DFT results

Task: estimate the HSE06 result for a substitutional germanium impurity at the yttrium site adjacent to a substitutional germanium impurity at the yttrium site in cubic yttrium sesquioxide (Ia-3) (charge -1, spin 1/2, on the Y site with 6 O at a mean 2.28 Å and the Y site with 6 O at a mean 2.28 Å, about C1 symmetry, nucleus: Y with 6 O at 2.22 to 2.32 Å, 3.83 Å from the atom with the most spin) (remark: this charge is never the stable one; the isotropic part lacks core polarization).
Answer: isotropic ⁸⁹Y hyperfine coupling a -10.7 MHz and axial ⁸⁹Y hyperfine coupling b (A∥ = a + 2b) -1.16 MHz